{"compound": "Cu2ThP2", "space_group": "#164", "system": "temperature: 300", "method": "r²SCAN", "phonon mean-free-path at a normalised accumulated thermal conductivity of 0.5 at 300 K (Peierls–Boltzmann equation, r²SCAN) [nm]": 44.1}
{"compound": "BiMg2RbTe", "space_group": "#107", "system": "temperature: 300", "method": "r2SCAN+rVV10", "phonon mean-free-path at a normalised accumulated thermal conductivity of 0.5 at 300 K (Peierls–Boltzmann equation, r²SCAN) [nm]": 16.6}
{"compound": "Co3LuO6", "space_group": "#62", "method": "r²SCAN", "phonon mean-free-path at a normalised accumulated thermal conductivity of 0.5 at 300 K (Peierls–Boltzmann equation, r²SCAN) [nm]": 71.5, "four-phonon (4ph) share of scattering among the phonons responsible for heat transport at 300 K from the Peierls–Boltzmann equation in r2SCAN [%]": 2}